niobium vanadium fluoride (NbVF₆) [Fm3̄m, #225], neutral fluorine interstitial, 32 atoms/cell
functional: r2SCAN
remark: not the ground state
net spin moment of the cell: 9 μB
largest spin moment on one atom: 2.305 μB

SrB2C2 [I4/mcm]
functional: DD-RSH-CAM
calculated widest gap near the Fermi level: 0.803 eV
calculated gap between filled and empty levels: 0.803 eV

Fe4PdNi5 [Pmmm]
functional: PBEsol
lowest optical phonon at the zone centre (negative if imaginary): 58.95 cm⁻¹

Mg₁₀Ag₁₂CdPb intermetallic [C2/m, #12]
functional: HSE12s
remark: doubtful: it includes the strain energy of another functional's geometry
energy of mixing from Mg5Ag6Pb and Mg5Ag6Cd in the Immm structure: 0.938 meV/atom